Formula & Symmetry & Case & Theory & Remark & Result \\
\hline
nickel disilicide & Fm-3m, No. 225 & germanium atoms randomly occupying silicon lattice sites, 9% of Si sites, equivalent to 5.8 per 100 total lattice sites, no thermal vibrations, isotropic average & r2SCAN + Kubo-Greenwood on PBEsol geometries & not checked against measurements; the extrapolation to zero broadening is over 20% unsure; may be somewhat high, as the method gives the perfect crystal a resistivity too & residual resistivity 7.6 μΩ cm; residual resistivity per defect concentration 1.3 μΩ cm per % of sites \\
amorphous Si$_{3}$N$_{4}$ surface with 4.3 NH$_{2}$ and 4.3 NH groups per nm² & - & N atom (bonded to 2 C and Ti; one of 3 alike) of intact adsorbed Ti(NMe2)4, adsorbed at an areal density of 0.86/nm² & r2SCAN on r2SCAN+rVV10 geometries & one small patch, and a learned potential made the glass; the surface is metastable, as it has a lower form; partly dissociated, with a bond stretched by over 18%; a bond of the surface opens & Bader charge of N (ground state) -1.24 e; Bader charge of N (with the core hole, counting its charge) -1.18 e; adsorbate's gain of Bader electrons with the core hole (which overstates the charge transfer) 0.12; range of the initial-state N 1s shifts over the like atoms (highest less lowest) 0.29 eV \\